{"compound": "freestanding (110) film of cubic-phase CeO2 (fluorite, space group Fm-3m) with a thickness of 8 cation layers", "system": "2 HCl(ads) per side per cell, cell area 42 Å²", "method": "r2SCAN+rVV10", "remark": "not checked against measurements; sensitive to the arrangement of H", "interlayer spacing between cation layers 7 and 8 (numbered from the surface with the higher vacuum level) [Å]": 1.853}